Relaxed structures from a DFT study of interstitial H near the interface of amorphous SiO2 on monolayer MoS2

They can include metastable forms and reference structures, such as a clean host or a free molecule. Learned potentials proposed many of the starting structures, and made any amorphous part.

A periodic cell (H9Mo16O86S32Si41, net moment 1 μB), relaxed in r2SCAN+rVV10:
184
Lattice="12.6898 0 0 0 10.9897 0 0 0 22.2049" pbc="T T T"
S 0.809 5.493 1.55
S 3.953 5.507 1.518
S 7.171 5.499 1.515
S 10.328 5.485 1.547
S 5.564 8.25 1.537
S 8.75 8.256 1.536
S 10.325 10.988 1.546
S 0.802 0.005 1.555
S 3.972 0.016 1.563
S 7.147 0.014 1.561
S 2.402 2.744 1.571
S 5.566 2.738 1.599
S 8.728 2.731 1.568
S 11.912 2.743 1.551
S 2.392 8.249 1.571
S 11.903 8.238 1.552
Mo 5.56 4.628 3.036
Mo 0.808 1.831 3.116
Mo 3.977 1.822 3.15
Mo 10.325 1.825 3.113
Mo 2.395 4.579 3.115
Mo 8.74 4.569 3.104
Mo 11.911 4.582 3.101
Mo 0.8 7.323 3.109
Mo 3.977 7.323 3.095
Mo 7.166 7.329 3.078
Mo 10.32 7.322 3.1
Mo 2.384 10.078 3.116
Mo 5.561 10.073 3.107
Mo 8.739 10.065 3.102
Mo 11.907 10.071 3.108
Mo 7.155 1.816 3.154
S 11.912 2.759 4.649
S 3.992 5.492 4.649
S 7.144 5.494 4.634
S 5.578 8.223 4.634
S 0.796 0 4.676
S 2.379 2.755 4.682
S 8.757 2.751 4.681
S 0.801 5.495 4.669
S 10.319 5.492 4.655
S 2.392 8.236 4.663
S 8.733 8.229 4.654
S 11.902 8.236 4.665
S 3.966 10.971 4.67
S 7.16 10.956 4.673
S 10.315 10.974 4.653
S 5.565 2.625 4.836
H 5.561 1.63 5.807
H 4.888 8.746 6.861
O 11.105 1.364 7.158
H 11.794 6.698 7.212
O 4.621 9.508 7.387
H 10.809 0.528 7.534
O 10.97 3.964 7.684
H 10.236 8.345 7.713
O 11.022 6.647 7.786
O 9.706 9.159 7.769
O 0.625 2.728 7.928
O 7.204 9.872 8.024
Si 11.683 2.564 8.066
Si 5.66 10.093 8.473
Si 10.831 5.267 8.644
O 5.273 0.662 8.668
Si 8.425 9.084 8.752
O 3.097 2.149 8.866
O 8.009 7.562 9.11
Si 1.544 2.339 9.22
O 9.335 5.311 9.246
O 5.51 3.126 9.443
Si 4.558 1.831 9.51
O 6.615 5.407 9.489
O 11.392 2.256 9.651
O 0.922 0.924 9.787
O 11.995 5.147 9.76
Si 8.034 6.115 9.799
O 5.545 9.341 9.896
O 8.74 9.809 10.16
Si 5.535 4.503 10.282
O 4.046 5.115 10.258
O 1.313 3.478 10.37
O 1.65 6.073 10.446
O 11.195 10.753 10.43
Si 12.14 1.076 10.481
Si 0.581 4.886 10.709
O 3.722 7.637 10.681
Si 3.143 6.194 11.042
O 9.111 1.228 11.146
O 4.411 1.525 11.092
Si 4.535 8.944 11.075
Si 9.699 10.696 11.071
O 3.452 10.123 11.316
O 8.112 6.079 11.418
O 5.867 4.359 11.87
O 12.431 1.48 12.024
O 10.558 5.98 12.002
Si 3.743 0.498 12.142
O 9.137 3.664 12.189
O 0.182 4.998 12.294
O 6.974 2.132 12.412
Si 8.599 2.145 12.383
Si 9.143 5.288 12.372
O 5.443 8.734 12.406
O 0.737 10.083 12.519
O 9.741 10.098 12.583
O 2.365 1.149 12.668
O 3.133 5.971 12.658
O 12.527 7.615 12.755
Si 0.839 0.674 12.901
Si 11.884 6.14 12.913
Si 6.055 3.293 13.064
O 4.771 0.088 13.332
Si 0.692 8.777 13.469
O 7.302 10.332 13.526
Si 5.78 9.823 13.566
O 9.056 1.345 13.738
O 4.651 2.781 13.701
O 2.214 8.233 13.694
Si 8.85 10.711 13.808
O 8.867 5.597 13.924
Si 2.78 6.747 14.035
O 6.875 3.899 14.335
O 0.459 0.882 14.447
O 11.405 6.006 14.46
O 1.596 6.017 14.898
O 4.138 6.846 14.927
O 0.058 9.282 14.89
O 5.538 9.117 14.989
Si 9.899 6.051 15.078
Si 4.053 2.847 15.214
O 2.813 3.848 15.216
O 9.338 10.103 15.204
O 9.315 7.486 15.537
Si 0.271 10.735 15.587
O 3.552 1.4 15.722
Si 6.762 3.672 15.937
Si 4.812 7.974 15.869
Si 1.798 4.827 15.987
O 5.187 3.419 16.233
O 9.916 5.008 16.311
Si 9.236 8.911 16.287
O 7.599 2.354 16.409
O 11.742 0.227 16.488
O 0.501 3.95 16.461
O 1.621 10.71 16.47
O 3.656 8.696 16.742
O 7.358 4.918 16.795
O 5.92 7.401 16.925
Si 2.668 0.848 16.96
O 7.854 9.139 17.128
O 10.522 8.929 17.248
O 2.439 5.449 17.346
Si 8.834 4.922 17.514
O 9.597 1.121 17.603
O 1.886 2.062 17.68
Si 8.354 2.109 17.836
Si 0.605 3.057 17.84
Si 11.156 0.839 17.856
O 3.643 0.1 18.005
Si 6.664 8.412 17.98
Si 3.849 9.487 18.148
O 11.97 2.206 18.189
O 8.944 3.541 18.345
O 9.14 6.171 18.464
O 5.438 9.341 18.555
O 12.667 8.514 18.711
Si 11.152 9.094 18.726
H 6.769 0.813 18.787
Si 2.106 5.258 18.941
O 7.333 1.569 18.965
O 0.964 4.089 19.037
O 11.264 10.699 19.025
O 2.713 8.912 19.139
O 7.396 7.824 19.297
H 3.935 4.098 19.512
O 1.546 6.614 19.58
Si 1.309 8.21 19.602
Si 8.88 7.236 19.655
O 10.101 8.318 19.701
O 3.444 4.883 19.766
O 8.863 6.553 21.11
O 0.914 8.762 21.063
H 8.08 6.078 21.407
H 1.571 8.691 21.769

A periodic cell (H9Mo16O86S32Si41, charge +1), relaxed in r2SCAN+rVV10:
184
Lattice="12.6898 0 0 0 10.9897 0 0 0 22.2049" pbc="T T T"
S 2.472 2.7 1.511
S 5.646 2.695 1.51
S 8.82 2.688 1.505
S 11.993 2.692 1.504
S 0.892 5.446 1.51
S 4.058 5.44 1.516
S 7.229 5.436 1.514
S 10.408 5.44 1.507
S 2.482 8.188 1.543
S 5.646 8.188 1.515
S 8.821 8.199 1.514
S 11.983 8.184 1.52
S 0.885 10.937 1.517
S 4.054 10.938 1.512
S 7.23 10.936 1.509
S 10.405 10.929 1.508
Mo 0.889 1.78 3.067
Mo 4.06 1.782 3.065
Mo 7.234 1.778 3.066
Mo 10.405 1.775 3.063
Mo 2.474 4.527 3.073
Mo 5.644 4.523 3.071
Mo 8.822 4.518 3.062
Mo 11.994 4.527 3.059
Mo 0.883 7.27 3.077
Mo 4.064 7.265 3.077
Mo 7.242 7.271 3.064
Mo 10.399 7.271 3.068
Mo 2.473 10.029 3.08
Mo 5.644 10.027 3.067
Mo 8.815 10.019 3.069
Mo 11.989 10.018 3.071
S 2.474 2.693 4.626
S 5.647 2.692 4.625
S 8.822 2.689 4.623
S 11.991 2.701 4.607
S 0.881 5.438 4.63
S 4.061 5.436 4.633
S 7.239 5.436 4.621
S 10.404 5.434 4.612
S 2.473 8.189 4.632
S 5.656 8.186 4.612
S 8.816 8.186 4.627
S 11.984 8.185 4.632
S 0.881 10.943 4.633
S 7.23 10.941 4.625
S 10.398 10.931 4.613
S 4.059 10.951 4.624
H 4.991 8.818 6.689
H 11.457 6.627 6.884
O 10.914 1.419 7.217
O 4.644 9.359 7.412
H 10.868 0.495 7.484
O 10.908 3.996 7.671
O 10.91 6.674 7.678
H 10.212 8.341 7.685
O 9.709 9.169 7.778
O 0.555 2.72 7.86
O 7.214 9.926 8.005
Si 11.607 2.594 8.055
Si 5.659 10.092 8.416
O 5.201 0.659 8.547
Si 10.76 5.326 8.579
Si 8.419 9.124 8.742
O 3.076 2.263 8.82
Si 1.5 2.395 9.137
O 7.941 7.611 9.111
O 9.282 5.357 9.241
Si 4.513 1.785 9.439
O 5.461 3.108 9.454
O 6.538 5.449 9.507
O 11.422 2.365 9.677
O 11.97 5.282 9.67
O 0.929 1.016 9.801
Si 7.989 6.169 9.796
H 3.264 4.356 9.926
O 5.563 9.444 9.896
O 1.381 3.66 10.203
O 8.748 9.836 10.155
Si 5.576 4.452 10.297
O 3.913 5.011 10.269
O 1.647 6.198 10.419
O 11.19 10.838 10.411
Si 12.135 1.155 10.493
Si 0.534 5.004 10.621
O 3.958 7.526 10.647
O 4.34 1.424 10.999
O 9.083 1.274 11.123
Si 3.083 6.297 11.109
Si 4.62 8.935 11.073
Si 9.693 10.749 11.055
O 8.05 6.102 11.412
O 3.429 9.999 11.351
O 5.768 4.392 11.887
O 12.446 1.543 12.033
O 10.516 6.014 11.963
Si 3.713 0.425 12.109
O 9.098 3.707 12.163
O 0.156 5.057 12.204
O 6.94 2.189 12.365
Si 8.572 2.185 12.362
Si 9.104 5.327 12.361
O 5.525 8.735 12.397
O 0.681 10.105 12.512
O 2.36 1.112 12.642
O 9.756 10.165 12.571
O 3.087 6.015 12.683
O 12.489 7.643 12.742
Si 0.823 0.688 12.908
Si 11.841 6.169 12.876
Si 6.023 3.305 13.087
O 4.783 0.085 13.279
Si 0.637 8.808 13.475
O 7.319 10.38 13.524
Si 5.811 9.843 13.56
O 9.032 1.401 13.721
O 4.617 2.788 13.695
O 2.163 8.259 13.694
Si 8.866 10.761 13.807
O 8.835 5.642 13.908
Si 2.741 6.796 14.091
O 6.853 3.915 14.334
O 11.383 5.991 14.417
O 0.459 0.901 14.453
O 1.574 6.045 14.936
O 4.127 6.893 14.922
O 0.013 9.313 14.893
O 5.544 9.144 14.975
Si 9.883 6.077 15.061
Si 4.019 2.86 15.217
O 2.786 3.873 15.199
O 9.358 10.147 15.195
O 9.345 7.532 15.504
Si 0.249 10.763 15.602
O 3.516 1.413 15.714
Si 6.739 3.688 15.947
Si 4.82 8.012 15.873
Si 1.786 4.838 16.015
O 5.16 3.436 16.221
O 9.89 5.031 16.286
Si 9.254 8.947 16.277
O 7.576 2.374 16.414
O 11.727 0.279 16.493
O 0.485 3.974 16.483
O 1.603 10.715 16.475
O 3.661 8.737 16.733
O 7.335 4.943 16.784
O 5.928 7.433 16.918
Si 2.645 0.861 16.966
O 7.864 9.164 17.105
O 10.534 8.959 17.243
O 2.455 5.441 17.364
Si 8.816 4.951 17.5
O 9.576 1.146 17.613
O 1.858 2.074 17.679
Si 8.336 2.137 17.846
Si 11.136 0.871 17.872
Si 0.586 3.077 17.864
O 3.634 0.128 18.005
Si 6.676 8.447 17.973
Si 3.855 9.517 18.149
O 11.945 2.239 18.212
O 8.93 3.575 18.334
O 9.128 6.211 18.429
O 5.449 9.381 18.538
O 12.675 8.552 18.714
Si 11.156 9.119 18.729
H 6.77 0.839 18.832
O 7.314 1.617 18.98
Si 2.108 5.27 18.963
O 11.253 10.724 19.029
O 0.965 4.102 19.057
O 2.727 8.927 19.135
O 7.405 7.865 19.291
H 3.885 4.076 19.635
O 1.542 6.639 19.567
Si 8.883 7.258 19.643
Si 1.318 8.235 19.601
O 10.108 8.332 19.697
O 3.436 4.907 19.806
O 8.865 6.546 21.084
O 0.941 8.787 21.066
H 8.093 6.04 21.357
H 1.612 8.721 21.757

A periodic cell (H9Mo16O86S32Si41, charge +1), relaxed in r2SCAN+rVV10:
184
Lattice="12.6898 0 0 0 10.9897 0 0 0 22.2049" pbc="T T T"
S 0.868 0.035 1.487
S 4.038 0.039 1.483
S 7.212 0.037 1.48
S 10.389 0.03 1.48
S 2.456 2.789 1.482
S 5.63 2.785 1.482
S 8.804 2.779 1.478
S 11.977 2.783 1.474
S 0.876 5.538 1.481
S 4.042 5.529 1.487
S 7.212 5.522 1.489
S 10.392 5.53 1.48
S 2.465 8.278 1.514
S 5.629 8.277 1.485
S 8.805 8.286 1.482
S 11.966 8.275 1.492
Mo 0.873 1.869 3.037
Mo 4.044 1.872 3.036
Mo 7.218 1.867 3.039
Mo 10.39 1.866 3.035
Mo 2.457 4.617 3.045
Mo 5.627 4.612 3.044
Mo 8.807 4.608 3.037
Mo 11.978 4.619 3.03
Mo 0.866 7.361 3.049
Mo 4.047 7.355 3.048
Mo 7.225 7.36 3.033
Mo 10.383 7.361 3.041
Mo 5.627 10.117 3.038
Mo 8.797 10.107 3.037
Mo 11.973 10.108 3.046
Mo 2.456 10.119 3.05
S 0.867 0.043 4.604
S 4.043 0.05 4.595
S 7.213 0.038 4.596
S 10.376 0.03 4.583
S 2.458 2.783 4.596
S 5.63 2.781 4.598
S 8.807 2.779 4.596
S 11.979 2.797 4.574
S 0.865 5.529 4.602
S 4.044 5.526 4.605
S 7.222 5.527 4.593
S 10.388 5.525 4.588
S 2.457 8.28 4.603
S 5.641 8.274 4.581
S 8.798 8.275 4.595
S 11.967 8.275 4.605
H 4.949 8.843 6.649
H 11.646 6.685 7.043
O 11.324 1.35 7.136
H 10.594 0.751 7.316
O 4.591 9.377 7.372
O 10.941 3.992 7.71
O 10.97 6.679 7.73
H 10.156 8.351 7.659
O 9.605 9.15 7.716
O 0.663 2.84 7.922
Si 11.708 2.615 8.038
O 7.15 9.946 8.041
Si 5.584 10.075 8.415
O 5.075 0.653 8.543
Si 10.791 5.33 8.627
Si 8.367 9.115 8.743
O 3.166 2.59 9.048
O 7.899 7.61 9.138
O 9.299 5.382 9.242
Si 1.455 2.463 9.273
H 3.361 3.547 9.305
O 6.574 5.407 9.528
Si 4.668 1.77 9.584
O 11.47 2.281 9.63
O 5.633 3.039 9.59
O 11.969 5.252 9.742
O 1.011 0.988 9.773
Si 7.991 6.161 9.815
O 5.466 9.442 9.889
O 8.754 9.837 10.136
O 3.997 4.908 10.261
O 1.251 3.572 10.416
Si 5.581 4.47 10.371
O 1.682 6.107 10.427
O 11.222 10.77 10.389
Si 12.178 1.073 10.459
O 3.929 7.463 10.63
Si 0.528 5.004 10.722
Si 3.173 6.117 11.042
Si 9.723 10.715 11.047
O 9.136 1.25 11.123
O 4.355 1.336 11.07
Si 4.567 8.859 11.076
O 8.07 6.103 11.43
O 3.395 9.934 11.409
O 12.474 1.476 11.996
O 5.859 4.384 11.958
O 10.511 5.987 12.009
Si 3.707 0.337 12.183
O 9.098 3.678 12.171
O 0.155 5.081 12.298
O 6.962 2.133 12.376
Si 8.593 2.147 12.366
Si 9.097 5.299 12.383
O 5.53 8.678 12.364
O 0.705 10.067 12.523
O 9.783 10.123 12.558
O 2.371 1.073 12.686
O 3.136 5.924 12.651
O 12.441 7.652 12.767
Si 0.826 0.647 12.921
Si 11.817 6.177 12.94
Si 6.067 3.261 13.121
O 4.786 10.986 13.335
Si 0.662 8.765 13.482
Si 5.838 9.757 13.545
O 7.335 10.322 13.475
O 9.05 1.348 13.718
O 4.652 2.737 13.71
O 2.175 8.18 13.656
Si 8.876 10.708 13.79
O 8.816 5.593 13.932
Si 2.762 6.711 14.034
O 6.9 3.813 14.393
O 0.432 0.871 14.454
O 11.352 6.008 14.478
O 1.58 5.983 14.892
O 4.125 6.829 14.911
O 0.059 9.273 14.908
O 5.62 9.028 14.951
Si 9.844 6.039 15.099
Si 4.033 2.813 15.222
O 2.804 3.828 15.202
O 9.342 10.087 15.184
O 9.27 7.476 15.55
Si 0.249 10.729 15.609
O 3.517 1.367 15.709
Si 4.833 7.943 15.854
Si 6.745 3.608 16.002
Si 1.787 4.797 15.992
O 5.16 3.377 16.249
O 9.869 4.979 16.312
Si 9.217 8.91 16.289
O 11.708 0.222 16.486
O 7.562 2.291 16.493
O 0.491 3.92 16.462
O 1.592 10.705 16.494
O 3.687 8.727 16.683
O 7.328 4.865 16.845
O 5.915 7.371 16.933
Si 2.654 0.835 16.974
O 7.831 9.147 17.116
O 10.502 8.92 17.247
O 2.43 5.424 17.345
Si 8.816 4.888 17.543
O 9.584 1.081 17.656
O 1.889 2.06 17.69
Si 11.15 0.813 17.879
Si 8.349 2.073 17.911
Si 0.594 3.04 17.852
O 3.64 0.09 18.005
Si 6.659 8.398 17.978
Si 3.853 9.475 18.119
O 11.966 2.18 18.201
O 8.952 3.513 18.377
O 9.133 6.147 18.471
O 5.432 9.323 18.548
O 12.66 8.464 18.682
Si 11.153 9.063 18.722
H 6.797 0.786 18.927
Si 2.101 5.234 18.945
O 0.947 4.077 19.041
O 11.289 10.663 19.032
O 7.352 1.557 19.07
O 2.709 8.871 19.078
O 7.402 7.819 19.289
H 3.905 4.042 19.536
O 1.551 6.593 19.586
Si 1.309 8.187 19.571
Si 8.878 7.219 19.658
O 10.106 8.29 19.704
O 3.438 4.848 19.765
O 0.931 8.779 21.021
O 8.845 6.537 21.113
H 8.067 6.037 21.38
H 1.609 8.752 21.708

A periodic cell (H9Mo16O86S32Si41, charge +1), relaxed in r2SCAN+rVV10:
184
Lattice="12.6898 0 0 0 10.9897 0 0 0 22.2049" pbc="T T T"
S 0.767 0.026 1.497
S 3.937 0.029 1.491
S 7.113 0.027 1.492
S 10.288 0.019 1.49
S 2.355 2.782 1.492
S 5.532 2.777 1.494
S 8.705 2.769 1.492
S 11.876 2.773 1.489
S 0.774 5.526 1.498
S 3.942 5.52 1.501
S 7.116 5.515 1.502
S 10.295 5.518 1.498
S 2.367 8.264 1.531
S 5.53 8.266 1.5
S 8.706 8.274 1.498
S 11.868 8.261 1.504
Mo 0.773 1.859 3.049
Mo 3.943 1.863 3.045
Mo 10.29 1.853 3.049
Mo 11.877 4.606 3.049
Mo 5.526 10.107 3.049
Mo 8.698 10.096 3.05
Mo 7.119 1.858 3.05
Mo 2.358 4.607 3.059
Mo 5.528 4.604 3.056
Mo 8.708 4.598 3.052
Mo 3.949 7.344 3.063
Mo 10.285 7.349 3.056
Mo 0.766 7.35 3.064
Mo 7.126 7.351 3.051
Mo 2.356 10.11 3.06
Mo 11.873 10.097 3.054
S 0.765 0.032 4.614
S 3.939 0.045 4.6
S 7.112 0.028 4.608
S 10.278 0.016 4.594
S 2.358 2.771 4.608
S 5.53 2.771 4.609
S 8.708 2.767 4.61
S 11.879 2.779 4.59
S 0.766 5.518 4.619
S 3.945 5.515 4.619
S 7.123 5.517 4.608
S 10.288 5.514 4.606
S 2.358 8.272 4.617
S 5.539 8.267 4.596
S 8.7 8.267 4.612
S 11.868 8.266 4.618
H 4.908 9.019 6.633
H 11.715 6.643 7.045
O 11.035 1.368 7.138
O 4.643 9.648 7.319
H 10.902 0.467 7.451
O 10.972 3.946 7.655
O 11.039 6.632 7.732
H 10.26 8.316 7.703
O 9.738 9.134 7.784
O 0.617 2.69 7.895
Si 11.669 2.539 8.034
O 7.241 9.89 8.018
Si 5.696 10.097 8.438
Si 10.857 5.261 8.596
H 6.125 3.173 8.704
Si 8.448 9.077 8.747
O 5.357 0.687 8.765
O 3.09 2.132 8.857
O 7.987 7.555 9.091
Si 1.512 2.326 9.2
O 9.361 5.311 9.217
O 5.495 3.156 9.442
O 6.674 5.327 9.48
Si 4.48 1.751 9.552
O 11.406 2.244 9.63
O 12.003 5.141 9.726
O 0.927 0.91 9.783
Si 8.085 6.12 9.784
O 5.516 9.279 9.812
O 8.742 9.784 10.168
O 1.325 3.481 10.335
O 4.08 5.186 10.283
Si 5.559 4.629 10.395
O 1.653 6.066 10.417
O 11.192 10.744 10.425
Si 12.138 1.064 10.474
Si 0.577 4.883 10.686
O 3.653 7.7 10.723
Si 4.53 8.99 11.042
O 9.1 1.22 11.134
O 4.398 1.661 11.143
Si 3.107 6.244 11.068
Si 9.699 10.687 11.072
O 3.519 10.244 11.235
O 8.117 6.072 11.399
O 5.879 4.363 11.93
O 12.433 1.479 12.011
O 10.565 5.985 11.977
Si 3.751 0.558 12.175
O 9.137 3.666 12.165
O 0.183 5 12.267
O 6.98 2.145 12.396
Si 8.612 2.144 12.377
Si 9.158 5.29 12.365
O 5.453 8.789 12.358
O 0.765 10.088 12.514
O 9.748 10.103 12.586
O 2.359 1.174 12.679
O 3.11 5.971 12.665
O 12.543 7.617 12.737
Si 0.832 0.678 12.906
Si 11.89 6.146 12.896
Si 6.082 3.272 13.129
O 4.783 0.114 13.334
Si 0.696 8.781 13.468
O 7.31 10.356 13.515
Si 5.793 9.839 13.556
O 9.066 1.354 13.732
O 4.663 2.784 13.732
O 2.217 8.234 13.697
Si 8.861 10.718 13.815
O 8.87 5.603 13.908
Si 2.772 6.748 14.057
O 0.44 0.883 14.445
O 6.916 3.86 14.381
O 11.405 6.008 14.436
O 1.592 6.02 14.918
O 4.147 6.839 14.916
O 0.049 9.287 14.878
O 5.544 9.102 14.953
Si 9.903 6.058 15.07
O 2.824 3.865 15.235
O 9.343 10.11 15.207
Si 4.056 2.857 15.253
O 9.324 7.496 15.519
Si 0.265 10.736 15.591
O 3.557 1.404 15.735
Si 4.824 7.969 15.858
Si 6.779 3.655 15.994
Si 1.799 4.832 16.017
O 5.196 3.428 16.26
O 9.924 5.009 16.293
Si 9.24 8.913 16.29
O 11.742 0.225 16.495
O 7.596 2.333 16.471
O 0.508 3.946 16.479
O 1.626 10.707 16.452
O 3.669 8.701 16.719
O 7.379 4.909 16.827
O 5.933 7.395 16.904
Si 2.669 0.839 16.969
O 7.851 9.14 17.114
O 10.518 8.926 17.254
O 2.437 5.456 17.373
Si 8.869 4.92 17.522
O 9.603 1.098 17.637
O 1.888 2.052 17.688
Si 11.168 0.826 17.876
Si 8.382 2.107 17.89
Si 0.609 3.049 17.86
O 3.642 0.084 18.008
Si 6.671 8.402 17.972
Si 3.853 9.47 18.141
O 11.975 2.197 18.203
O 8.999 3.542 18.351
O 9.182 6.176 18.456
O 5.44 9.32 18.55
O 12.67 8.482 18.689
Si 11.162 9.079 18.73
H 6.834 0.827 18.921
Si 2.108 5.251 18.971
O 11.293 10.68 19.035
O 7.378 1.608 19.051
O 0.972 4.076 19.056
O 2.716 8.879 19.117
O 7.41 7.808 19.279
H 3.913 4.067 19.578
O 1.542 6.602 19.615
Si 1.308 8.199 19.595
Si 8.894 7.23 19.653
O 10.111 8.313 19.714
O 3.448 4.878 19.793
O 0.907 8.796 21.036
O 8.851 6.535 21.102
H 8.061 6.055 21.368
H 1.567 8.757 21.739

A periodic cell (H9Mo16O86S32Si41, charge +1), relaxed in r2SCAN+rVV10:
184
Lattice="12.6898 0 0 0 10.9897 0 0 0 22.2049" pbc="T T T"
S 2.446 2.705 1.575
S 5.62 2.699 1.566
S 8.793 2.69 1.556
S 11.97 2.694 1.558
S 0.869 5.45 1.568
S 4.03 5.443 1.577
S 7.201 5.438 1.566
S 10.381 5.443 1.556
S 2.457 8.191 1.602
S 5.617 8.19 1.571
S 8.793 8.197 1.562
S 11.959 8.186 1.572
S 0.861 10.941 1.572
S 4.028 10.941 1.569
S 7.2 10.938 1.561
S 10.379 10.931 1.556
Mo 0.862 1.781 3.127
Mo 4.036 1.785 3.122
Mo 7.209 1.78 3.119
Mo 10.379 1.776 3.113
Mo 2.448 4.532 3.138
Mo 5.619 4.526 3.128
Mo 8.796 4.521 3.112
Mo 11.966 4.532 3.112
Mo 0.856 7.274 3.133
Mo 4.038 7.269 3.137
Mo 7.215 7.273 3.117
Mo 10.373 7.273 3.119
Mo 2.446 10.032 3.137
Mo 5.618 10.029 3.124
Mo 8.787 10.019 3.116
Mo 11.962 10.02 3.123
S 2.452 2.692 4.691
S 5.625 2.694 4.682
S 8.799 2.692 4.674
S 11.962 2.708 4.655
S 0.849 5.443 4.689
S 4.038 5.44 4.693
S 7.216 5.439 4.675
S 10.374 5.438 4.665
S 2.446 8.194 4.691
S 5.633 8.188 4.67
S 8.79 8.188 4.677
S 11.954 8.189 4.684
S 0.852 10.943 4.689
S 7.207 10.941 4.677
S 10.366 10.93 4.658
S 4.034 10.954 4.679
H 4.914 8.813 6.782
H 11.735 6.716 7.102
O 11.018 1.371 7.171
O 4.606 9.441 7.448
H 10.769 0.51 7.525
H 3.13 2.183 7.7
O 10.948 3.986 7.665
O 11.011 6.678 7.738
H 10.239 8.397 7.679
O 9.718 9.214 7.771
O 0.593 2.72 7.868
Si 11.626 2.575 8.031
O 7.203 9.908 8.019
Si 5.663 10.094 8.464
O 5.229 0.687 8.596
Si 10.83 5.309 8.607
O 3.07 2.2 8.677
Si 8.432 9.12 8.743
O 8.005 7.599 9.09
Si 1.426 2.402 9.21
O 9.347 5.352 9.235
O 5.494 3.162 9.428
Si 4.631 1.838 9.502
O 6.628 5.429 9.463
O 11.443 2.296 9.639
O 12.023 5.182 9.698
O 0.953 0.971 9.806
Si 8.043 6.153 9.783
O 5.558 9.48 9.947
O 4.043 5.14 10.227
O 8.737 9.844 10.152
O 1.372 3.565 10.308
Si 5.542 4.56 10.275
O 1.671 6.149 10.397
O 11.194 10.784 10.419
Si 12.135 1.098 10.492
O 3.791 7.667 10.617
Si 0.596 4.976 10.669
O 4.19 1.573 10.999
Si 3.163 6.251 11.008
O 9.119 1.268 11.125
Si 4.539 8.988 11.086
Si 9.692 10.73 11.069
O 3.408 10.129 11.326
O 8.11 6.12 11.399
O 5.87 4.398 11.851
O 12.429 1.535 12.015
O 10.562 5.98 11.968
Si 3.677 0.512 12.139
O 9.108 3.699 12.171
O 0.201 5.05 12.246
O 6.949 2.161 12.348
Si 8.58 2.177 12.361
Si 9.135 5.322 12.36
O 5.423 8.767 12.424
O 0.686 10.123 12.513
O 3.138 6.034 12.617
O 9.733 10.142 12.579
O 2.328 1.16 12.72
O 12.502 7.65 12.722
Si 0.79 0.702 12.931
Si 11.877 6.168 12.888
Si 6.06 3.325 13.048
O 4.803 0.167 13.246
Si 0.659 8.807 13.457
O 7.297 10.35 13.54
Si 5.765 9.877 13.568
O 9.023 1.384 13.72
O 4.645 2.826 13.659
O 2.187 8.274 13.658
Si 8.844 10.747 13.814
O 8.867 5.65 13.906
Si 2.77 6.795 14.007
O 6.899 3.905 14.308
O 11.407 6.025 14.431
O 0.367 0.909 14.457
O 1.591 6.045 14.854
O 4.13 6.905 14.888
O 0.029 9.298 14.88
O 5.45 9.22 14.995
Si 9.904 6.093 15.064
Si 4.048 2.89 15.179
O 2.787 3.864 15.16
O 9.357 10.15 15.203
O 9.344 7.538 15.518
Si 0.259 10.743 15.596
O 3.581 1.433 15.687
Si 6.761 3.709 15.921
Si 1.79 4.852 15.948
Si 4.782 8.023 15.86
O 5.175 3.492 16.185
O 9.919 5.048 16.292
Si 9.242 8.954 16.288
O 7.571 2.385 16.408
O 0.492 3.986 16.435
O 1.663 10.719 16.382
O 11.776 0.215 16.554
O 7.363 4.96 16.763
O 3.619 8.687 16.765
Si 2.681 0.868 16.911
O 5.92 7.449 16.878
O 7.844 9.18 17.099
O 2.458 5.468 17.294
O 10.504 8.967 17.276
Si 8.835 4.962 17.496
O 9.604 1.175 17.56
O 1.868 2.07 17.614
Si 8.352 2.144 17.825
Si 0.608 3.084 17.812
Si 11.149 0.88 17.879
O 3.643 0.126 17.968
Si 6.655 8.448 17.953
Si 3.833 9.514 18.149
O 11.97 2.248 18.189
O 8.936 3.581 18.326
O 9.142 6.209 18.447
O 5.427 9.366 18.537
H 6.79 0.835 18.797
O 12.647 8.597 18.754
Si 11.122 9.147 18.76
Si 2.122 5.298 18.891
O 7.355 1.594 18.968
O 1.005 4.108 19.002
O 11.203 10.754 19.066
O 2.697 8.976 19.161
O 7.386 7.851 19.265
H 3.971 4.186 19.494
O 1.53 6.654 19.498
Si 8.864 7.263 19.646
Si 1.302 8.246 19.607
O 3.465 4.967 19.727
O 10.078 8.349 19.726
O 8.821 6.565 21.096
O 0.941 8.721 21.105
H 8.061 6.024 21.33
H 1.634 8.648 21.774
